Compound  Space group  System  Method  Frequency below which heat is carried (50%) [cm-1]  Frequency below which heat is carried (90%) [cm-1]
Ba2MgBi2  No. 36  temp. 300 K  r2SCAN+rVV10  28  66
MgV(CO3)2  No. 148  temp. 300 K  r2SCAN+U  135  254
Mg2RuH4  No. 63  temp. 300 K  r²SCAN  75  184
AlCr4Se8  No. 216  temp. 600 K  r²SCAN  40  90
LiYbF4  I41/a  at 600 K  r²SCAN  46  212
La2GaN3  C2/c  at 600 K  r²SCAN  49  259
Ti5Sn3  No. 193  temp. 600 K  r²SCAN  68  191
Cd2Sn2SbP3  No. 5  temp. 600 K  r2SCAN+rVV10  29  84
SrAl2Te4  I422  at 300 K  r2SCAN+rVV10  43  302
Ga2O3  No. 194  temp. 300 K  r²SCAN  116  283
alpha-SrSiO3  -  temp. 300 K  r²SCAN  58  154
AgGaTeSe  No. 24  temp. 300 K  r2SCAN+rVV10  35  94
monazite-type CaSO4  -  temp. 600 K  r²SCAN  71  297
Cs2Mo3O9(SeO3)  No. 173  temp. 300 K  r²SCAN  57  269
Ga2SiTe  No. 122  temp. 600 K  r2SCAN+rVV10  41  102
RbZn(HSeO3)2Br  No. 13  temp. 300 K  r²SCAN  36  145